Calculated properties

| Formula | Space group | System | Method | Remark | Result | experiment |
|---|---|---|---|---|---|---|
| MgSc$_5$Se$_6$ | C2/m | neutral Se interstitial, 36-atom cell | HISS | - | average DOS within approximately ±0.4 eV of the Fermi level 0.348 states/eV per atom | - |
| Cr$_2$As | P4/nmm | vanadium atom occupying a Cr lattice site (9-fold site), 1 in 16 | DFT-PBEsol | doubtful | average DOS within approximately ±0.4 eV of the Fermi level 0.892 states/eV per atom; spin polarisation near the Fermi level -15.81 %; M$_{tot}$ per cell 5.323 Bohr magnetons; maximum spin magnetic moment on a single atom 1.464 Bohr magnetons | - |
| CrTiCN | P-1 | neutral Cr vacancy (next to 4 C and 2 N), 32-atom cell | r2SCAN-L | - | average DOS within approximately ±0.4 eV of the Fermi level 0.292 states/eV per atom; spin polarisation near the Fermi level 3.60 %; M$_{tot}$ per cell 1.713 Bohr magnetons; maximum spin magnetic moment on a single atom 2.285 Bohr magnetons | - |
| Sc$_3$PdGe$_3$ | C2/m | - | DFT-PBEsol | - | average DOS within approximately ±0.4 eV of the Fermi level 0.493 states/eV per atom | - |
| Fe5Si3 | P63/mcm | - | EV93 | - | average DOS within approximately ±0.4 eV of the Fermi level 0.837 states/eV per atom; spin polarisation near the Fermi level -52.10 %; maximum spin magnetic moment on a single atom 1.998 Bohr magnetons | ordered moment 1.05 μB (Mn5Si3 type, for Fe, one of two inequivalent Fe sites) |
| ScNi$_4$As$_2$ | P4$_2$/mnm | - | r2SCAN-L | - | average DOS within approximately ±0.4 eV of the Fermi level 0.744 states/eV per atom | - |
| Fe$_3$IrSi$_4$ | R3 | Ge atom occupying a Si lattice site (next to 6 Fe, 1 Ir and 6 Si), 1 in 16 | BEEF-vdW | - | average DOS within approximately ±0.4 eV of the Fermi level 0.694 states/eV per atom; spin polarisation near the Fermi level -29.08 %; M$_{tot}$ per cell 11.41 Bohr magnetons; maximum spin magnetic moment on a single atom 1.077 Bohr magnetons | - |
| HfIn$_2$ | P4/mmm | neutral Hf interstitial, 24-atom cell | hybrid DFT (HSE06) | - | average DOS within approximately ±0.4 eV of the Fermi level 0.518 states/eV per atom | - |